Q: What does DD-r²SCAN give for Cu on Al's site in alpha-Al2O3 (R-3c) (net spin 2 μB at charge 0 and 1 μB at charge -1) (remark: such barriers missed their lab check, and real ones can be far lower)?
A: The classical hole capture barrier at charge -1 from the configuration coordinate diagram is 1.07 eV and the Marcus hole-capture barrier, q = -1 is 0.84 eV.

Q: What does r2SCAN give for oxygen-site nitrogen complexed with an indium-site vacancy in cubic In2O3 (6-coordinate In site, mean In–O bond length 2.19 Å, spin-only moments 1 μB (charge +1) and 2 μB (charge 0), charge +1 in a higher-lying local minimum) (remark: one charge is never the lowest (negative U); the host also self-traps holes; from an extrapolated curve; such barriers missed their lab check, and real ones can be far lower)?
A: The classical hole capture barrier at charge 0 from the configuration coordinate diagram is 0.01 eV and the Marcus hole-capture barrier, q = 0 is 0.00 eV.

Q: What does r2SCAN give for oxygen-site fluorine in HfZrO4 (Pc) (O site, CN = 1 Hf + 2 Zr, ⟨d⟩ = 2.11 Å, M = 0 μB (q = +1) and 1 μB (q = 0), metastable geometry for q = +1) (remark: from an extrapolated curve; such barriers missed their lab check, and real ones can be far lower)?
A: The classical barrier to electron trapping by the defect in charge state +1, from configuration-coordinate curves is 0.12 eV and the Marcus barrier for electron capture in charge state +1 is 0.14 eV.

Task: estimate the HSE06 result for Se on O's site in beta-Ga2O3 (C2/m) (on the O site with 4 Ga neighbours at a mean 2.01 Å, net spin 1 μB at charge +5 and 0 μB at charge +4) (remark: it has rearranged away from the named sites; one charge is never the lowest (negative U); an unsure charge correction; the host also self-traps holes; such barriers missed their lab check, and real ones can be far lower).
Answer: classical hole capture barrier at charge +4 from the configuration coordinate diagram 0.10 eV and Marcus hole-capture barrier, q = +4 0.11 eV

Task: estimate the HISS result for Si on Hf's site next to W on Hf's site in monoclinic HfO2 (P21/c) (net spin 2 μB at charge 0 and 1 μB at charge -1, in a metastable form at charge -1) (remark: such barriers missed their lab check, and real ones can be far lower).
Answer: classical barrier to electron trapping by the defect in charge state 0, from configuration-coordinate curves 0.01 eV and Marcus barrier for electron capture in charge state 0 0.01 eV

Task: estimate the r2SCAN result for boron in an interstitial position in alpha-quartz SiO2 (P3_221) (total magnetization (μB): 0 for q = +3, 1 for q = +2) (remark: one charge is never the lowest (negative U); an unsure charge correction; the carrier changes its orbital on the way; one vibration describes it poorly; such barriers missed their lab check, and real ones can be far lower).
Answer: classical hole capture barrier at charge +2 from the configuration coordinate diagram 0.17 eV

Q: What does HISS give for silicon-site scandium complexed with a silicon-site vacancy in 4H-SiC (P6_3mc) (both on k sites of Si, spin moment 2 μB in charge state -1 and 3 μB in charge state -2, metastable in charge state -2) (remark: the same atoms are lower as another defect; the spin is unsure; a lower electronic state was found; the pair isn't bound at some charges; the carrier changes its orbital on the way; one vibration describes it poorly; such barriers missed their lab check, and real ones can be far lower)?
A: The classical barrier to electron trapping by the defect in charge state -1, from configuration-coordinate curves is 0.07 eV.